crystal & symmetry & case & functional & remark & result \\
\hline
Cr5S8 & C2/m & (001) surface plane, outermost layer 2 S, subsurface 3 Cr and, on the other side, outermost layer 2 S, subsurface 2 Cr & DFT-r2SCAN & - & average surface formation energy 0.85 J/m^2; average tensile surface stress (τ_11 + τ_22)/2 0.0 N/m \\
cinnabar-type HgSe & P3221 & Li on Hg's site & r2SCAN+rVV10 with HSE06 band edges & further charges may be stable & (+/-) level relative to the valence band maximum 0.30 eV; (+/-) level's depth below the conduction band minimum 1.12 eV \\